r2SCAN molecular dynamics predicts that the recoil ejection of WF from the surface of clean W(110) surface after addition of 7.1 F/nm² (outward normal recoil on the WF moiety as a whole, bridging ligands shared with neighbours included, surface coordination 10 W-W/1 W-F/1 F-W, W 1.55 Å down from the highest atom, 0.85 nm² surface cell, 0 K, 11.99 eV, one trajectory) has a force pulling the WF back (at 16.02 fs) of 4.40 eV/Å, a force pulling the WF back (at 33.33 fs) of 4.39 eV/Å, a force pulling the WF back (at 51.21 fs) of 3.45 eV/Å, a force pulling the WF back (at 74.23 fs) of 3.60 eV/Å, a force pulling the WF back (at 100.27 fs) of 2.85 eV/Å and a force pulling the WF back (at 134.67 fs) of 2.23 eV/Å.